aqueous conversion of [CrF3(H2O)]⁻ (square planar, quintet) to [CrF3(H2O)2]⁻ (square pyramidal, quintet), balanced by liquid water by LC-ωPBE-D3(BJ)/SMD//B3LYP-D4 with no outer waters (remark: not checked against measurements) → standard Gibbs energy change at 25 °C 8.8 kJ/mol
a Si dangling bond (backed by three Si) near the interface of Al2O3 on Si(001), 0.5 Å into the Si from interface 2, the lower (001) face of Si against Al2O3, total charge 0, reaction: Si• + H2 → Si-H + H by HSE06 + transition-state theory with a kT/h prefactor (remark: one path at one site in one model; the released atom ends up bonded, not free; this method missed its lab check) → log10 of the zero-point-corrected forward rate per second (at 125 °C) 1.9, log10 of the zero-point-corrected forward rate per second (at 400 °C) 6.6, log10 of the zero-point-corrected reverse rate per second (at 125 °C) 2.5, log10 of the zero-point-corrected reverse rate per second (at 400 °C) 7.0